First-principles data

With r2SCAN on HSE06 geometries, we obtain for a Zn-for-Al substitution next to a H interstitial defect in 2H-AlN (charge +1, spin 1/2, about Cs symmetry, nucleus: H with 1 N at 1.01 Å and 1 Zn at 1.85 Å, part of the defect, 2.64 Å from the atom with the most spin) an isotropic ¹H hyperfine coupling a of 1.72 MHz, an axial ¹H hyperfine coupling b (A∥ = a + 2b) of 1.32 MHz and a net spin on the atom (in its Voronoi cell) of -0.003 electrons.
With hybrid DFT (HSE06), we obtain for a N-for-O substitution next to a H interstitial defect in A-type La₂O₃ (charge +1, spin 1/2, on the O site with 6 La at a mean 2.73 Å, about C1 symmetry, nucleus: H with 1 N at 1.03 Å and 3 La at 2.47 to 2.52 Å, part of the defect, 1.03 Å from the atom with the most spin) (remark: this charge is never the stable one) an isotropic ¹H hyperfine coupling a of -47.8 MHz, an axial ¹H hyperfine coupling b (A∥ = a + 2b) of 25.9 MHz, a net spin on the atom (in its Voronoi cell) of 0.059 electrons, a net s spin on the atom (in its PAW sphere) of -0.012 electrons and a net p spin on the atom (in its PAW sphere) of 0.008 electrons.
Calculations on an Al-for-Ti substitution next to a H interstitial defect in antiferrodistortive SrTiO₃ (charge +1, spin 1/2, about C1 symmetry, nucleus: H with 1 O at 0.97 Å and 2 Sr at 2.44 to 2.46 Å, part of the defect, 2.55 Å from the atom with the most spin) with r2SCAN on HSE06 geometries (remark: some of the distortion may be the host's own) yield an isotropic ¹H hyperfine coupling a of 0.60 MHz, an axial ¹H hyperfine coupling b (A∥ = a + 2b) of 4.22 MHz and a net spin on the atom (in its Voronoi cell) of -0.004 electrons.